Co4Sb9As3 [R-3] by r²SCAN+rVV10 => elastic shear modulus 71 GPa, Young's modulus (Y) 174 GPa
rhombohedral Gd7ScSi6O24 [#146] by r²SCAN => elastic shear modulus 60 GPa, Young's modulus (Y) 151 GPa
V4B3N [Cmcm] by r²SCAN => elastic shear modulus 235 GPa, Young's modulus (Y) 549 GPa
tetragonal LiWSbO6 [#113] by r²SCAN => elastic shear modulus 72 GPa, Young's modulus (Y) 181 GPa
HfSn4O6 [P-421c] by r²SCAN => elastic shear modulus 15 GPa, Young's modulus (Y) 39 GPa
monoclinic BiCu2SbS4 [#8] by r²SCAN+rVV10 => elastic shear modulus 23 GPa, Young's modulus (Y) 59 GPa
Mg2B2O5 [P21/c] by r²SCAN => elastic shear modulus 67 GPa, Young's modulus (Y) 172 GPa [expt.: Mg2B2O5 (phase not stated): Young's modulus 264.6 GPa (single crystal, whisker, along its axis)]
Al6ON5Cl [Cc] by r²SCAN+rVV10 => elastic shear modulus 65 GPa, Young's modulus (Y) 160 GPa
Hf2Si2SbTe [P4/nmm] by r²SCAN+rVV10 => elastic shear modulus 57 GPa, Young's modulus (Y) 134 GPa
hexagonal LaNi2Ru3 [#191] by r²SCAN => elastic shear modulus 53 GPa, Young's modulus (Y) 144 GPa
orthorhombic CsVO3 [#57] by r²SCAN => elastic shear modulus 13 GPa, Young's modulus (Y) 34 GPa
Rb3Al11O18 [P-3m1] by r²SCAN+rVV10 => elastic shear modulus 52 GPa, Young's modulus (Y) 136 GPa
trigonal BaMg3CrO4(PO4)2 [#147] by r²SCAN+rVV10 => elastic shear modulus 49 GPa, Young's modulus (Y) 119 GPa
orthorhombic K2S [#38] by r²SCAN+rVV10 => elastic shear modulus 11 GPa, Young's modulus (Y) 28 GPa
hexagonal Sc4Mo12N21 [#189] by r²SCAN => elastic shear modulus 184 GPa, Young's modulus (Y) 456 GPa
tetragonal Ba2Mg2RuO2 [#139] by r²SCAN+rVV10 => elastic shear modulus 30 GPa, Young's modulus (Y) 79 GPa
hexagonal Hf5Si3B [#193] by r²SCAN => elastic shear modulus 111 GPa, Young's modulus (Y) 270 GPa
tetragonal Zn15PtTe16 [#121] by r²SCAN+rVV10 => elastic shear modulus 23 GPa, Young's modulus (Y) 60 GPa
monoclinic Zr3Pt2CuIn2Sb [#8] by r²SCAN => elastic shear modulus 64 GPa, Young's modulus (Y) 165 GPa
orthorhombic TlNbV2O8 [#57] by r²SCAN => elastic shear modulus 10 GPa, Young's modulus (Y) 25 GPa
rhombohedral Ca3Ge2 [#148] by r²SCAN => elastic shear modulus 24 GPa, Young's modulus (Y) 59 GPa
monoclinic Cu7Zr16N16Se12 [#6] by r²SCAN => elastic shear modulus 62 GPa, Young's modulus (Y) 161 GPa
β-RhBi2 by r²SCAN+rVV10 => elastic shear modulus 20 GPa, Young's modulus (Y) 52 GPa
cubic Co4Ga3Ge [#229] by r²SCAN => elastic shear modulus 85 GPa, Young's modulus (Y) 221 GPa